{"compound": "Al diffusion along the coincidence interface of Cu(111) with Al-terminated α-Al2O3(0001)", "system": "matched at 13:4 surface cells, rotated by 13.9°, Al2O3 strained by -4.2% and -4.2%", "method": "r2SCAN", "remark": "this method missed its lab check; an idealized interface; the cell's two interfaces act on each other across the thin layer", "activation energy for migration of the Al interstitial or interstitialcy along [-101] [eV]": 1.63, "activation energy for migration of the Al interstitial or interstitialcy along [1-21] [eV]": 1.63}